Calculated properties

DFT-r2SCAN gives vacancy-assisted tungsten migration in Si2 Ta1 (P6222, No. 180) (Ta-site substitutional–vacancy pair, vacancy also on the Ta site) (remark: this method missed its lab check; a lower path may be missing) an extrinsic diffusion activation energy (fixed vacancy concentration) of 5.85 eV.
HISS predicts that gallium-site iridium in CuAu-I ordered InGaAs2 (spin magnetic moments of 1 and 2 μB in charge states +1 and 0, respectively) (remark: the spin is unsure; from an extrapolated curve; such barriers missed their lab check, and real ones can be far lower) has a ΔEb for electron capture, q = +1 (classical, from potential energy curves along the configuration coordinate) of 0.19 eV and a classical barrier for hole capture at charge state 0 (configuration-coordinate diagram) of 0.07 eV.
ωB97M(2) with measured sublimation enthalpies gives the reaction Rh(C2H4)2(acac)(g) + 8 N2O(g) → Rh(s) + 2 C2H4(g) + 5 CO2(g) + 7/2 H2(g) + 8 N2(g) (acac: acetylacetonate) (remark: the same calculation in ωB97M-V missed its lab check) an enthalpy change of the reaction at 298 K of -23.25 eV.
rev-vdW-DF2 gives surface-bound SiCl on the Si-terminated (112) plane of tetragonal-phase WSi2 (periodic surface cell of 1.24 square nanometres) (remark: the surface itself rearranges) a φ (coverage 6.4 nm⁻²) of 5.47 eV, a q_Bader per adsorbate (average, 6.4 nm⁻²) of -0.07 e, a φ (coverage 10.5 nm⁻²) of 5.68 eV and a q_Bader per adsorbate (average, 10.5 nm⁻²) of -0.01 e.
ωB97M-V//ωB97X-D3(BJ) predicts that the gas-phase dissociative electron attachment e⁻ + SiH2(SMe) → SiH2 + SMe⁻ (remark: not checked against measurements) has a thermochemical reaction threshold ΔE(0 K) of 0.81 eV.
DFT-r2SCAN predicts that an O atom (bonded to 2 In and 2 Zn; 3.61 Å from the defect) at interstitial H (charge +1; as a hydroxyl; nearest metals Ga at 2.4 Å, In at 2.6 Å, Zn at 2.7 Å, Zn at 2.7 Å and Ga at 2.9 Å) in amorphous InGaZnO4 (cooled at 3 K/ps) (remark: such values missed their lab check; a learned potential made the glass) has a C_Q(¹⁷O) of -2.84 MHz and an electric-field-gradient (EFG) asymmetry η of 0.33.
r²SCAN+rVV10 gives wz-GaN:Mg,Ge with 8.33% Mg and 8.33% Ge as percentages of all cation sites (zero stress, one Ga40Mg4Ge4N48 special quasirandom structure (SQS), single-domain) (remark: not checked against measurements) an elastic stiffness constant C11 of 347 GPa, an elastic stiffness constant C12 of 131 GPa, an elastic stiffness constant C13 of 96 GPa, an elastic stiffness constant C33 of 374 GPa and an elastic stiffness constant C44 of 92 GPa.
r²SCAN+rVV10//rev-vdW-DF2 gives the reaction Ti(N(CH3)2)2(Cp)* → Ti(N(CH3)2)(Cp)* + N(CH3)2* on N/Ti-terminated TiN(100) (remark: this method puts whole depositions too far uphill) a reaction energy with each species adsorbed separately of 0.49 eV.
RPBE gives Si substituting for Co at the coincidence interface of B20 CoSi(001) with Ti-terminated TiN(111) (one antisite atom per 1.15 nm², matched at 6:15 surface cells, rotated by 0°, TiN strained by 1.5% and -2.4%) (remark: the same calculation in r2SCAN missed its lab check; an idealized interface, with no sites tried inside the TiN; the interface was relaxed in a higher electronic state; the conductor would break within itself first) a negative of the Rice–Wang embrittling potency for an antisite atom on the TiN fracture surface of -0.48 eV.
CCSD(T)//PBE0-D3(BJ) predicts that the gas-phase reaction BH2(NiPr2) → BH + HNiPr2 (remark: not checked against measurements) has a ΔrH(298 K) of 483.0 kJ mol⁻¹.
r²SCAN+rVV10//rev-vdW-DF2 predicts that the reaction Al(N(CH3)2)3* + Ti(N(CH3)2)2Cl2* → Al(N(CH3)2)3Cl* + Ti(N(CH3)2)2Cl* on Al-terminated Al3Ti(110) (remark: this method puts whole depositions too far uphill) has a reaction energy with each species adsorbed separately of 0.33 eV.
DFT-r2SCAN gives heavily doped InGaZnO4 (R3m) in which 1.4×10²¹ antimony atoms per cm³ replace 11.1% of the zinc atoms (crystal with separate Ga and Zn layers, neutral dopants in a periodic supercell, undoped r2SCAN lattice parameters, without SOC) (remark: not checked against measurements) a band velocity renormalization v/v_undoped at the Fermi surface (corrected for Brillouin-zone folding) of 0.90, an unfolded spectral weight at the Fermi wave vector kF of 80 %, a site-projected band weight on Sb (Fermi surface) of 3.9 % and a site-projected band weight at the Fermi surface (replaced atom, before doping) of 0.8 %.
rev-vdW-DF2 predicts that Ta_Hf in free-standing monolayer 1T-HfS2 (remark: a lower bound, as the guest's own compounds aren't counted; not checked against measurements) has a neutral defect formation energy (Hf-rich, Ta from bcc Ta) of 2.16 eV and a neutral defect formation energy (S-rich, Ta from bcc Ta) of -2.55 eV.
transition-state theory on r²SCAN+rVV10 predicts that a lone Ru adatom on the Sb-alloyed Ta(110) surface, with Sb in 25% of top-layer sites (remark: not checked against measurements; probably depends on the cell's size; the added element's arrangement is assumed) has a single-path hopping rate in the most favorable direction at 25 °C of 1.3e-06 s⁻¹, a single-path hopping rate in the most favorable direction at 100 °C of 0.0061 s⁻¹, a single-path hopping rate in the most favorable direction at 250 °C of 98 s⁻¹ and a single-path hopping rate in the most favorable direction at 400 °C of 21000 s⁻¹.
DFT-r2SCAN predicts that the hcp Ru(10-10) / 6.9 N atoms per nm² / hcp Ru(10-10) junction (listed from the bottom up, close-packed rows parallel) (remark: an idealized interface) has an average QTAIM (Bader) charge of the interlayer N atoms of -1.06 e and a shortest N-Ru contact of 1.99 Å.
r²SCAN-D4//ωB97X-D3(BJ) predicts that the gas-phase DI channel e⁻ + As(O)H → 2e⁻ + AsO⁺ + H (remark: not checked against measurements) has a thermochemical reaction threshold ΔE(0 K) of 10.94 eV.
binary-encounter-Bethe (BEB) theory on Hartree-Fock orbitals with an ωB97M-V threshold predicts that gaseous TiF(NH2) (name: amidofluorotitanium) (remark: not checked against measurements; Hartree-Fock's electronic state may differ from DFT's) has a total EI cross section (50 eV) of 6.47 Å², a total EI cross section (70 eV) of 7.04 Å², a total EI cross section (100 eV) of 7.10 Å², a total EI cross section (200 eV) of 6.02 Å², a total EI cross section (500 eV) of 3.75 Å² and a total EI cross section (1000 eV) of 2.33 Å².
HSE06 on r²SCAN geometries predicts that the F-43m phase of SiGe with B-for-Ge substitution at 6.25% of the Ge positions (doping level 1.5×10²¹ cm⁻³) (neutral dopants arranged periodically in an ordered alloy, fixed undoped r2SCAN cell, without spin-orbit interaction) (remark: this method missed its lab check) has a computed doping-induced change in the separation of the host-like conduction and valence band edges of -0.067 eV.
DFT-r2SCAN gives 1/6[11-2](111) slip in B1 P1 (F-43m, No. 216) (glide-set plane neighbouring an intrinsic fault, as for twin growth) a slip vector magnitude of 1.852 Å.
rev-vdW-DF2 gives the (211) Pt2 Si1 surface (I4/mmm, No. 139) (outer planes as cut: Pt/Pt/Si/Pt at depths of 0.0/0.8/1.3/1.7 Å, axes: 4.0 × 4.0 × 6.0 Å) (remark: not checked against measurements) a surface formation energy (at mid-range chemical potentials) of 2.04 J/m², a surface formation energy (Si-poor limit) of 1.83 J/m² and a surface formation energy (Si-rich limit) of 2.25 J/m².
CCSD(T)//ωB97X-D3(BJ) gives the gas-phase dissociative ionization e⁻ + LiCp → Li⁺ + Cp + 2 e⁻ (remark: not checked against measurements) a thermochemical reaction threshold ΔE(0 K) of 9.07 eV.
r²SCAN-D4//ωB97X-D3(BJ) predicts that dissociative attachment of a free electron to an isolated RuBr molecule to form Ru⁻ and Br (remark: not checked against measurements; an atom's spin-orbit lowering may be too small) has a thermochemical reaction threshold ΔE(0 K) of 2.47 eV.
a collision-limit estimate on ωB97M(2)//PBE0-D3(BJ) predicts that the gas-phase reaction InCl2(hmds) → InCl2 + hmds (hmds: bis(trimethylsilyl)amido) (remark: not checked against measurements) has a log10(k∞,max/s⁻¹) at 200 °C of -16.2, a log10(k∞,max/s⁻¹) at 300 °C of -9.8 and a log10(k∞,max/s⁻¹) at 400 °C of -5.2.
rev-vdW-DF2 predicts that the CH3CCHCCH2 adsorbate on the Al/Ni-terminated NiAl(110) facet has a nearest surface Ni distance from adsorbate C of 2.07 Å, a nearest surface Al distance from adsorbate C of 1.97 Å and a longest carbon-carbon bond length in the adsorbate of 1.52 Å.
r²SCAN+rVV10 predicts that a freestanding Hf0.5Zr0.5O2 membrane with (-101) faces and 8 cation layers, derived from the monoclinic P21/c polymorph (ordering: alternating Hf/Zr planes, surface substitution: O → 2 F, substitutions per face per cell: 3, cell area: 35 Å²) (remark: not checked against measurements; the k-mesh can miss a band edge) has an E_vac − E_VBM averaged over both surfaces of 8.50 eV, a depth of the conduction band minimum below the vacuum level, averaged over both faces of 4.06 eV and a computed electronic band gap (counting any surface states) of 4.43 eV.
transition-state theory on HSE06-D3(BJ)//r²SCAN+rVV10 predicts that the reaction MoCl4* + H2 → MoHCl3* + HCl on methylated amorphous SiO2 (a model of SiOCH), with 2.8 Si-CH3 and 1.4 OH per nm², carrying the product of O-H* + MoCl5 → O-MoCl4* + HCl (1.45 nm² cell, gas at 10 Pa) (remark: not checked against measurements; from a constrained structure, not a true saddle; one patch of a glass that a learned potential made; the reference surface relaxed to a lower form; the slab may have a lower form; with estimated vibrations) has an Ea(from adsorbed state, 250 °C) in the Arrhenius rate law of 0.58 eV, a log10[k(250 °C)/s⁻¹] for the adsorbed precursor state reacting of 5.1 and a log10 of the reactive sticking probability at 250 °C of -7.1.
transition-state theory on CCSD(T)//PBE0-D3(BJ) predicts that the gas-phase reaction TeHEt → Te + C2H6 (remark: not checked against measurements; the products need a change of spin) has a log10(k∞/s⁻¹) at 200 °C of -4.9, a log10(k∞/s⁻¹) at 300 °C of -1.8 and a log10(k∞/s⁻¹) at 400 °C of 0.5.
DFT-r2SCAN gives an interstitial H2O (molecular or as 2 OH) in a-In-Ga-Zn-O with In:Ga:Zn = 4:1:1 (charge 0, as two hydroxyls, with O bonded to In at 2.25 Å, In at 2.28 Å, In at 2.46 Å, and O bonded to In at 2.30 Å, In at 2.36 Å, In at 2.43 Å, In at 2.55 Å) (remark: a learned potential made the glass) a highest harmonic LVM wavenumber of the defect in a rigid host of 3459 cm⁻¹ and a ⟨q_Bader⟩ of those O atoms of -1.31 e.
transition-state theory on PBEsol with r²SCAN+rVV10's prefactor predicts that a single W adatom on W(110) with Ge in a quarter of its top layer (remark: not checked against measurements; the added element's arrangement is assumed) has a single-path hopping rate in the most favorable direction at 25 °C of 4.1e-06 s⁻¹, a single-path hopping rate in the most favorable direction at 100 °C of 0.015 s⁻¹, a single-path hopping rate in the most favorable direction at 250 °C of 180 s⁻¹ and a single-path hopping rate in the most favorable direction at 400 °C of 32000 s⁻¹.
ωB97M-V//ωB97X-D3(BJ) gives gaseous Si(SiCl3)Cl (name: chloro(trichlorosilyl)silicon) a contribution of silicon 3p atomic orbitals to the molecular orbital holding the excess electron in the relaxed anion of 82 %, a contribution of chlorine 3p atomic orbitals to the molecular orbital holding the excess electron in the relaxed anion of 12 %, an excess-electron MO fraction outside the free atoms' occupied AO shells (optimized anion) of 5 % and an RMS orbital radius of the additional electron in the relaxed negative ion of 1.9 Å.
r²SCAN+rVV10 predicts that a neutral C atom on Ge's site in Ge(111) surface covered with adsorbed hydrogen (1.25 nm² simulation cell) has a mean C–host bond length with C in the top atomic layer of 2.08 Å, a ⟨d(C–host)⟩ for C in atomic layer 2 of 2.06 Å, an average bond length between C in the third atomic layer and its host neighbors of 2.09 Å, a mean length of the C atom's bonds to the host (in the fourth atomic layer) of 2.11 Å and a mean length of the C atom's bonds to the host (in the eighth atomic layer) of 2.12 Å.
scalar-relativistic r²SCAN gives an isolated neutral Cu–Sb atom pair (lowest-lying state found, rV(r)/(Z_1Z_2) in atomic units) (remark: not checked against measurements) a V(r)/[Z₁Z₂e²/(4πε₀r)] at a separation of 1.3 Å of 0.00237, a V(r)/[Z₁Z₂e²/(4πε₀r)] at a separation of 1.4 Å of 0.00157, a V(r)/[Z₁Z₂e²/(4πε₀r)] at a separation of 1.5 Å of 0.00102, a V(r)/[Z₁Z₂e²/(4πε₀r)] at a separation of 1.6 Å of 0.000621, a V(r)/[Z₁Z₂e²/(4πε₀r)] at a separation of 1.8 Å of 0.000139 and a V(r)/[Z₁Z₂e²/(4πε₀r)] at a separation of 2 Å of -0.000101.